DFT results

We ran DFT-PBEsol on La3CoAl3Sn2 (P-62m) and found that its formation energy is -0.59 eV atom⁻¹. When InGa2AlSe6 (C2/c) is calculated with DFT-PBEsol, the formation energy is -0.55 eV atom⁻¹. We ran vdW-DF-cx on VRuIrGa (F-43m) (remark: doubtful: it includes the strain energy of another functional's geometry) and found that its formation energy is -0.41 eV atom⁻¹. We ran r2SCAN+D3(BJ) on K2TeSe3 (P2_1/c) (remark: doubtful: it includes the strain energy of another functional's geometry) and found that its formation energy is -0.84 eV atom⁻¹. We ran DFT-HSE06 on Cs2LiIrBr6 (P-3m1) and found that its formation energy is -1.40 eV atom⁻¹. We ran DFT-PBEsol on Y3Rh2In (P4/mmm) and found that its formation energy is -0.72 eV atom⁻¹. When arsenopyrite-type RhP2 (P2_1/c) is calculated with rSCAN (remark: doubtful: it includes the strain energy of another functional's geometry), the formation energy is -0.72 eV atom⁻¹. We ran PBEsol+D3(BJ) on CuAlSeTe (Cc) (remark: doubtful: it includes the strain energy of another functional's geometry) and found that its formation energy is -0.28 eV atom⁻¹. We ran DFT-HSE06 on Ga2AlAsSe3 (Cm) and found that its formation energy is -0.71 eV atom⁻¹. When Cu5AgAl9 (C2) is calculated with PET-OMAD-S (machine-learned potential), the formation energy is -0.09 eV atom⁻¹. We ran OFR2 on Ru2SnPb3 (Fmm2) and found that its formation energy is 0.15 eV atom⁻¹. We ran DFT-PBEsol on La3YCo2In2 (Cm) and found that its formation energy is -0.29 eV atom⁻¹. We ran DFT-PBEsol on V4AuC2S (P-6m2) and found that its formation energy is -0.66 eV atom⁻¹. When Cs6P2Se5S (Cm) is calculated with SevenNet-0 (machine-learned potential), the formation energy is -0.93 eV atom⁻¹. When La2CoGe2 (C2/m) is calculated with DFT-PBEsol, the formation energy is -0.67 eV atom⁻¹. When TlHfS2F (P2_1/m) is calculated with DFT (LDA) (remark: doubtful: it includes the strain energy of another functional's geometry), the formation energy is -1.94 eV atom⁻¹.